Computed values

Calculations on Sr2Cu2SeSF2 (P4mm) with DFT-r2SCAN yield a NN Cu–S separation of 2.39 angstrom, a NN Sr–F separation of 2.46 angstrom and a NN Cu–Se separation of 2.53 angstrom.